Calculated properties

Q: What does LAK on r2SCAN geometries give for an O atom (bonded to 2 In and 1 Ga; 2.80 Å from the defect) at an O vacancy holding two H (charge 0; as two H on metals; the missing O was bonded to 2 In and 1 Ga; nearest metals Ga at 1.9 Å, In at 2.0 Å, In at 2.1 Å, In at 3.4 Å and In at 3.8 Å) in amorphous InGaO_x (In/Ga = 2/1) (remark: such values missed their lab check; a learned potential made the glass; the structure isn't a minimum in HSE06; includes a lasting rearrangement of the glass)?
A: The quadrupole coupling C_Q of ¹⁷O is 4.61 MHz.

Task: estimate the HSE06 on r2SCAN geometries result for an O atom (bonded to 3 Ga; 3.19 Å from the defect) at interstitial H (charge +1; as a hydroxyl; nearest metals Ga at 2.4 Å, Ga at 2.5 Å, Ga at 2.5 Å, Ga at 2.6 Å and In at 3.2 Å) in amorphous InGaO_x (In/Ga = 1/1) (remark: such values missed their lab check; a learned potential made the glass).
Answer: quadrupole coupling C_Q of ¹⁷O 5.12 MHz

Q: What does HSE06 on r2SCAN geometries give for an O atom (bonded to 2 Ga and 1 Zn; 2.01 Å from the defect) at interstitial H (charge -1; as a hydroxyl; nearest metals Ga at 2.5 Å, Ga at 2.8 Å, Ga at 2.8 Å, Ga at 2.8 Å and Zn at 3.2 Å) in amorphous GaZnO_x (Ga/Zn = 5/1) (remark: such values missed their lab check; a learned potential made the glass; metals trap two of the electrons)?
A: The quadrupole coupling C_Q of ¹⁷O is 3.28 MHz.

Q: What does LAK on r2SCAN geometries give for an O atom (bonded to 3 Ga; 2.64 Å from the defect) at an O vacancy holding one H (charge -1; as H on metal; the missing O was bonded to 2 Ga and 2 Zn; nearest metals Ga at 1.8 Å, Zn at 2.1 Å, Zn at 2.1 Å, Ga at 2.4 Å and Ga at 3.3 Å) in amorphous GaZnO_x (Ga/Zn = 2/1) (remark: such values missed their lab check; a learned potential made the glass; metals trap two of the electrons; includes a lasting rearrangement of the glass)?
A: The quadrupole coupling C_Q of ¹⁷O is 4.78 MHz.

Q: What does r²SCAN give for an O atom (bonded to 1 In and 2 Ga at 1.80 to 2.31 Å) in amorphous In-Ga-Zn-O (In:Ga:Zn = 1:4:1) (undefected host, quenched structure no. 6) (remark: such values missed their lab check; a learned potential made the glass; the sign means little, as η is near 1)?
A: The quadrupole coupling C_Q of ¹⁷O is -5.27 MHz and the field-gradient asymmetry η is 1.

Q: What does r²SCAN give for an O atom (bonded to 1 In, 1 Ga and 1 Zn; 3.02 Å from the defect) at an O vacancy holding one H (charge -1; as H on metal; the missing O was bonded to 3 In and 1 Ga; nearest metals In at 2.0 Å, Ga at 2.1 Å, In at 2.2 Å, In at 2.2 Å and Zn at 3.3 Å) in amorphous In-Ga-Zn-O (In:Ga:Zn = 3:1:2) (remark: such values missed their lab check; a learned potential made the glass; it may ionize in a larger cell; metals trap two of the electrons, and in HSE06 such forms are almost never as stable as charge +1)?
A: The quadrupole coupling C_Q of ¹⁷O is 4.93 MHz and the field-gradient asymmetry η is 0.33.

Task: estimate the r²SCAN result for an O atom (bonded to 2 Ga and 2 Zn; 2.92 Å from the defect) at interstitial H (charge +1; as a hydroxyl; nearest metals Zn at 2.3 Å, Ga at 2.6 Å, Ga at 2.6 Å, Zn at 2.6 Å and Zn at 2.7 Å) in amorphous GaZnO_x (Ga/Zn = 1/1) (remark: such values missed their lab check; a learned potential made the glass).
Answer: quadrupole coupling C_Q of ¹⁷O 3.31 MHz and field-gradient asymmetry η 0.51

Task: estimate the HSE06 on r2SCAN geometries result for an O atom (bonded to 2 In and 2 Zn at 2.01 to 2.25 Å) in amorphous InZnO_x (In/Zn = 2/1) (undefected host, quenched structure no. 5) (remark: such values missed their lab check; a learned potential made the glass).
Answer: quadrupole coupling C_Q of ¹⁷O 1.46 MHz

Q: What does r²SCAN give for an O atom (bonded to 2 In and 1 Ga at 1.88 to 2.20 Å) in amorphous In-Ga-Zn-O (In:Ga:Zn = 3:2:1) (undefected host, quenched structure no. 5) (remark: such values missed their lab check; a learned potential made the glass)?
A: The quadrupole coupling C_Q of ¹⁷O is 4.65 MHz and the field-gradient asymmetry η is 0.67.

Task: estimate the LAK on r2SCAN geometries result for an O atom (bonded to 2 In and 2 Zn; 3.08 Å from the defect) at an O vacancy (charge +2; the missing O was bonded to 1 In, 1 Ga and 1 Zn; nearest metals Ga at 1.9 Å, Zn at 2.1 Å, In at 3.0 Å, In at 3.1 Å and In at 3.4 Å) in amorphous In-Ga-Zn-O (In:Ga:Zn = 1:2:1) (remark: such values missed their lab check; a learned potential made the glass; the structure isn't a minimum in HSE06; includes a lasting rearrangement of the glass; the sign means little, as η is near 1).
Answer: quadrupole coupling C_Q of ¹⁷O -1.49 MHz

Q: What does HSE06 on r2SCAN geometries give for an O atom (bonded to 3 In and 1 Zn; 3.32 Å from the defect) at an O vacancy with one H 2.6 Å away (charge -1; as H on metal; the missing O was bonded to 3 In; the metals nearest to the vacant site are In at 1.9 Å, In at 2.2 Å, In at 2.3 Å, In at 2.9 Å and Zn at 3.2 Å) in amorphous In-Ga-Zn-O (In:Ga:Zn = 10:1:1) (remark: such values missed their lab check; a learned potential made the glass; it may ionize in a larger cell; metals trap two of the electrons, and in HSE06 such forms are almost never as stable as charge +1)?
A: The quadrupole coupling C_Q of ¹⁷O is 1.85 MHz.

Task: estimate the HSE06 on r2SCAN geometries result for an O atom (bonded to 2 In and 1 Ga at 1.95 to 2.23 Å) in amorphous In-Ga oxide (In:Ga = 1:2) (defect-free, quenched sample 5) (remark: such values missed their lab check; a learned potential made the glass).
Answer: quadrupole coupling C_Q of ¹⁷O 3.95 MHz

Q: What does r²SCAN give for an O atom (neighbours In at 2.10 Å (which has 6 O), In at 2.14 Å (5 O), In at 2.15 Å (6 O); 2.86 Å from the defect) at interstitial H (charge -1; as H on metal; nearest metals Zn at 1.6 Å, In at 1.9 Å, Zn at 2.2 Å, In at 3.2 Å and In at 3.2 Å) in amorphous InZnO_x (In/Zn = 1/1) (remark: such values missed their lab check; a learned potential made the glass; usually not the lowest form at this charge)?
A: The quadrupole coupling C_Q of ¹⁷O is 5.30 MHz and the field-gradient asymmetry η is 0.35.

Task: estimate the LAK on r2SCAN geometries result for an O atom (bonded to 1 In and 2 Ga; 3.06 Å from the defect) at an O vacancy (charge 0; the missing O was bonded to 3 Ga; nearest metals Ga at 1.9 Å, Ga at 2.2 Å, Ga at 2.4 Å, Ga at 2.6 Å and Ga at 3.9 Å) in amorphous InGaO_x (In/Ga = 1/5) (remark: such values missed their lab check; a learned potential made the glass; the sign means little, as η is near 1).
Answer: quadrupole coupling C_Q of ¹⁷O -4.60 MHz

Q: What does HSE06 on r2SCAN geometries give for an O atom (bonded to 2 In, 1 Ga and 1 Zn; 3.88 Å from the defect) at an O vacancy with one H 2.2 Å away (charge -1; as H on metal; the missing O was bonded to 1 In, 1 Ga and 1 Zn; the metals nearest to the vacant site are In at 1.6 Å, Ga at 1.7 Å, Zn at 2.5 Å, Zn at 2.7 Å and Ga at 3.7 Å) in amorphous InGaZnO4 (remark: such values missed their lab check; a learned potential made the glass; metals trap two of the electrons, and in HSE06 such forms are almost never as stable as charge +1)?
A: The quadrupole coupling C_Q of ¹⁷O is -3.61 MHz.

Task: estimate the LAK on r2SCAN geometries result for an O atom (bonded to 3 Ga; 3.63 Å from the defect) at interstitial H (charge -1; as a hydroxyl; nearest metals Ga at 2.4 Å, Ga at 2.5 Å, Ga at 2.6 Å, Ga at 2.6 Å and Ga at 2.9 Å) in amorphous Ga2O3 (remark: such values missed their lab check; a learned potential made the glass; metals trap two of the electrons; includes a lasting rearrangement of the glass).
Answer: quadrupole coupling C_Q of ¹⁷O 5.60 MHz